Compound & Functional & Remark & κ$_{ph}$ at 300 K [W m⁻¹ K⁻¹] \\
\hline
a-Co$_{0.72}$Ta$_{0.16}$B$_{0.12}$ & DFT (r2SCAN) & a learned potential made the glass; this method failed its lab check & 0.69 \\
amorphous Ni82P18 & DFT (r2SCAN) & a learned potential made the glass; this method failed its lab check & 0.92 \\
a-Co$_{0.7}$B$_{0.23}$C$_{0.07}$ & DFT (r2SCAN) & a learned potential made the glass; this method failed its lab check & 0.88 \\
a-Fe$_{0.68}$Si$_{0.2}$B$_{0.12}$ & DFT (r2SCAN) & a learned potential made the glass; some cells are partly ordered; this method failed its lab check & 0.88 \\
melt-quenched amorphous Co$_{0.41}$B$_{0.24}$P$_{0.2}$Fe$_{0.15}$ & DFT (r2SCAN) & a learned potential made the glass; this method failed its lab check & 0.78 \\
amorphous Fe77P23 & DFT (r2SCAN) & a learned potential made the glass; this method failed its lab check & 0.84 \\
amorphous Fe40Ni40B20 & DFT (r2SCAN) & a learned potential made the glass; this method failed its lab check & 0.92 \\
a-Co$_{0.45}$Fe$_{0.35}$Al$_{0.1}$B$_{0.1}$ & DFT (r2SCAN) & a learned potential made the glass; this method failed its lab check & 0.90 \\
a-Fe$_{0.69}$Ni$_{0.16}$B$_{0.15}$ & DFT (r2SCAN) & a learned potential made the glass; this method failed its lab check & 0.96 \\
a-Co$_{0.6}$B$_{0.29}$Al$_{0.11}$ & DFT (r2SCAN) & a learned potential made the glass; this method failed its lab check & 0.86 \\
a-Ni$_{0.82}$B$_{0.06}$P$_{0.06}$Si$_{0.06}$ & DFT (r2SCAN) & a learned potential made the glass; this method failed its lab check & 0.94 \\
a-Co$_{0.64}$B$_{0.15}$Fe$_{0.12}$Zr$_{0.09}$ & DFT (r2SCAN) & a learned potential made the glass; this method failed its lab check & 0.84 \\